Calculated properties

Hf8NiCu3 (P4/mmm) was studied in PBEsol, where its formation energy equals -0.20 eV atom⁻¹.
Within r2SCAN, CaS2 (Pna2_1) is found to have a formation energy of -1.55 eV atom⁻¹.
Ni6FeIr (P-3m1) was studied in BEEF-vdW (remark: doubtful: it includes the strain energy of another functional's geometry), where its formation energy equals -0.01 eV atom⁻¹.
Zr2Ti2C3 (C2/m) was studied in PBEsol, where its formation energy equals -0.87 eV atom⁻¹.
Within HSE06, Ba7In3O2 (Cmmm) is found to have a formation energy of -1.13 eV atom⁻¹.
MgSbTe2I (C2/m) was studied in PBEsol+D3 (remark: doubtful: it includes the strain energy of another functional's geometry), where its formation energy equals -0.63 eV atom⁻¹.
Within r2SCAN+SOC, Ti3Al (Pm-3n) is found to have a formation energy of -0.23 eV atom⁻¹. Measurements on Ti3Al (P63/mmc) find a formation enthalpy of -101.2 kJ/mol (from fcc Al and alpha-Ti).
Y2SnGeO7 (Cm) was studied in PBEsol, where its formation energy equals -2.63 eV atom⁻¹.
VMnFeAl (F-43m) was studied in MACE-MPA-0 (machine-learned potential), where its formation energy equals -0.36 eV atom⁻¹.
Within RPA@r2SCAN, AuBGeS4 (I-4) (remark: doubtful: it includes the strain energy of another functional's geometry) is found to have a formation energy of -0.35 eV atom⁻¹.
Nb2VW3 (P4/mmm) was studied in HSE06, where its formation energy equals -0.03 eV atom⁻¹.
LaIrGa2 (Cmcm) was studied in optB88-vdW (remark: doubtful: it includes the strain energy of another functional's geometry), where its formation energy equals -0.71 eV atom⁻¹.
C4H6N10 (P2_1/c) was studied in PET-OMat-S (machine-learned potential) (remark: doubtful: it includes the strain energy of another functional's geometry), where its formation energy equals -0.03 eV atom⁻¹.
Within HSE06, Nb2Ti3Mo4 (P-3m1) is found to have a formation energy of -0.08 eV atom⁻¹.
V4Pt5Pd (P4/mmm) was studied in HSE06, where its formation energy equals -0.61 eV atom⁻¹.
Ba3PbSn2O9 (P-3m1) was studied in HSE06, where its formation energy equals -2.11 eV atom⁻¹.